DFT results

Compound  Symmetry  System  Functional  Remark  ²⁹Si isotropic hf coupling (Axx + Ayy + Azz)/3 [MHz]  Anisotropic ²⁹Si hyperfine constant b (A∥ = a + 2b) [MHz]
diamond cubic Si  Fd-3m  interstitial Mn, charge +1, spin 2, about C3v symmetry, nucleus: Si with 4 Si at 2.35 to 2.43 Å and 1 Mn at 2.78 Å, 2.78 Å from the atom with the most spin, mean of 3 alike  r2SCAN on HSE06 geometries  the isotropic part lacks core polarization  -2.37  -0.46
quartz (SiO₂)  P3₂21  substitutional osmium impurity at the silicon site, charge +1, spin 1/2, about C2 symmetry, nucleus: Si with 4 O at 1.60 to 1.62 Å, 5.56 Å from the atom with the most spin, mean of 2 alike  HSE06  the isotropic part lacks core polarization  -0.30  -0.12
beta-Si3N4  P63/m  interstitial H next to interstitial H, charge -1, spin 1/2, about Cs symmetry, nucleus: Si with 4 N at 1.71 to 1.74 Å, 5.58 Å from the atom with the most spin  r2SCAN on HSE06 geometries  this charge is never the stable one; the isotropic part lacks core polarization  -13.0  -0.65
zinc-blende SiGe  F-43m  vacancy of Ge, an ordered alloy, charge -2, spin 1, about D2d symmetry, nucleus: Si with 4 Ge at 2.40 to 2.41 Å, 4.19 Å from the atom with the most spin, mean of 8 alike  HSE06  a lower, rearranged state exists; the state is in doubt; the isotropic part lacks core polarization  -6.03  -1.18
4H-SiC  P6₃mc  complex of a substitutional chlorine impurity at the carbon site and a carbon vacancy, 4H polytype, charge +2, spin 1/2, on the quasi-cubic site of C and the quasi-cubic site of C, about C1 symmetry, nucleus: Si with 4 C at 1.88 to 1.89 Å, 6.25 Å from the atom with the most spin  PBEsol on HSE06 geometries  the isotropic part lacks core polarization  -14.8  -2.27
sinoite (Si₂N₂O)  -  complex of an oxygen vacancy and an oxygen vacancy, charge -1, spin 1/2, about Cs symmetry, nucleus: Si with 1 O at 1.64 Å and 3 N at 1.72 to 1.73 Å, 3.07 Å from the atom with the most spin, mean of 2 alike  r2SCAN on HSE06 geometries  the isotropic part lacks core polarization  -60.9  -2.42
α-Al₂O₃  -  complex of a substitutional silicon impurity at the aluminum site and an aluminum vacancy, charge -1, spin 1/2, about C1 symmetry, nucleus: Si with 6 O at 1.75 to 1.88 Å, part of the defect, 5.48 Å from the atom with the most spin  r2SCAN on HSE06 geometries  the isotropic part lacks core polarization  0.31  -0.09